Within LDA, orthorhombic HfZrIr₂W₂ in Imm2 is found to have a formation energy per atom of -0.47 eV atom⁻¹. Fe substituting for Mo (site 2 of 2) in MoN in P63/mmc (1 in 16) was studied in PBEsol, where its density of states within about 0.4 eV of the Fermi energy equals 0.419 states/eV per atom, its spin polarization ratio near the Fermi energy equals 1.00 %, its total spin magnetic moment of the cell equals 3.604 μ_B and its maximum local spin moment equals 2.882 μ_B.